{"formula": "reaction Ru(tmm)* → Ru(CH2C(CH)CH2)* + H* on Ru(0001) precovered with 11.8 O per nm²", "case": "1.02 nm² cell, tmm: trimethylenemethane", "xc": "rev-vdW-DF2", "remark": "the layer rearranges into a higher form than its reference, and a lower one may exist", "C-H distance in the transition state (breaking bond) [Å]": 1.57, "magnitude of the transition state's imaginary frequency (rigid slab) [cm-1]": 844, "net Bader charge on the adsorbate in the transition state [e]": 0.51, "zero-point correction to the forward barrier [eV]": -0.14}